First-principles data

We ran HSE06-D3(BJ)//r²SCAN+rVV10 on the etch step (*N)2SnF2 + HCl(g) → (*N)SnClF2 + *NH (HCl breaking the Sn-N back bond; once the site has reacted with 1 HF; Sn in place of the reacting Si atom; the site also has a dative bond to *NH2) on (0001) face of beta-Si₃N₄ carrying 6.0 NH₂ and 6.0 NH groups per square nanometer (1.50 nm² cell) (remark: not checked against measurements; a proton is already shared or passed in the adsorbed state) and found that its initial-state adsorption energy Ead (negative for binding) is -1.19 eV.